Computed values

Crystal & Symmetry & System & Theory & Remark & Result \\
\hline
AgAuMg$_2$ & Fm$\bar{3}$m, #225 & +1.5% biaxial strain in the (111) plane & EAM (force field) & - & energy relative to the unstrained cell 4.760 meV/atom; mean in-plane stress, positive in tension 2.553 GPa \\
rutile germanium dioxide & - & +0.5% biaxial strain in the (001) plane & AM05 & - & energy relative to the unstrained cell 0.510 meV/atom; mean in-plane stress, positive in tension 1.675 GPa \\
Y$_3$Si$_6$N$_{11}$ & P4bm, #100 & -1.5% biaxial strain in the (110) plane & PET-MAD-S 1.6 (machine-learned potential) & - & energy relative to the unstrained cell 6.136 meV/atom; mean in-plane stress, positive in tension -5.582 GPa \\
PdCo$_4$Fe$_5$ & P4/mmm, #123 & +1% biaxial strain in the (001) plane, other dimensions held & EAM (force field) & doubtful: it relaxed to a cell whose proportions differ from the given one's by over 8% & energy relative to the unstrained cell 2.784 meV/atom; mean in-plane stress, positive in tension 3.729 GPa \\
AlIrRuTi & P4mm, #99 & -1% uniaxial strain along [110] & r2SCAN meta-GGA & - & energy relative to the unstrained cell 1.638 meV/atom; uniaxial stress, positive in tension -3.265 GPa \\
rutile-type silica & - & +2.4% uniaxial strain along [110], other dimensions held & DFT (PBE) & - & energy relative to the unstrained cell 7.094 meV/atom; uniaxial stress, positive in tension 11.91 GPa \\
ZrMnAu & C2/m & -3% biaxial strain in the (010) plane, other dimensions held & DFT (PBEsol) & doubtful & energy relative to the unstrained cell 32.05 meV/atom \\
ZnCd$_2$Te$_3$ & Imm2, #44 & -2% biaxial strain in the (010) plane & bond-order (force field) & - & energy relative to the unstrained cell 6.271 meV/atom; mean in-plane stress, positive in tension -1.616 GPa \\